Computed values

With r2SCAN + SOC, we obtain for conduction electrons in ordered Hf0.5Zr0.5O2 (P21, monoclinic) a Seebeck coefficient at 900 K and a carrier concentration of 1e+18 cm⁻³ of -850 μV K⁻¹, a Seebeck coefficient at 900 K and a carrier concentration of 1e+19 cm⁻³ of -651 μV K⁻¹, a Seebeck coefficient at 900 K and a carrier concentration of 1e+20 cm⁻³ of -453 μV K⁻¹ and a Seebeck coefficient at 900 K and a carrier concentration of 1e+21 cm⁻³ of -257 μV K⁻¹. Calculations on holes in SrTe3O8 (P42/m) with HSE06 + SOC yield a Seebeck coefficient at 900 K and a carrier concentration of 1e+18 cm⁻³ of 739 μV K⁻¹, a Seebeck coefficient at 900 K and a carrier concentration of 1e+19 cm⁻³ of 541 μV K⁻¹, a Seebeck coefficient at 900 K and a carrier concentration of 1e+20 cm⁻³ of 343 μV K⁻¹ and a Seebeck coefficient at 900 K and a carrier concentration of 1e+21 cm⁻³ of 150 μV K⁻¹. With r2SCAN + SOC, we obtain for holes in K2MoO4 (C2/m) a Seebeck coefficient at 900 K and a carrier concentration of 1e+18 cm⁻³ of 804 μV K⁻¹, a Seebeck coefficient at 900 K and a carrier concentration of 1e+19 cm⁻³ of 606 μV K⁻¹, a Seebeck coefficient at 900 K and a carrier concentration of 1e+20 cm⁻³ of 408 μV K⁻¹ and a Seebeck coefficient at 900 K and a carrier concentration of 1e+21 cm⁻³ of 216 μV K⁻¹. Calculations on electrons in Mg3Te2Se (Cc) with HSE06 + SOC yield a Seebeck coefficient at 900 K and a carrier concentration of 1e+18 cm⁻³ of -458 μV K⁻¹, a Seebeck coefficient at 900 K and a carrier concentration of 1e+19 cm⁻³ of -270 μV K⁻¹ and a Seebeck coefficient at 900 K and a carrier concentration of 1e+20 cm⁻³ of -147 μV K⁻¹.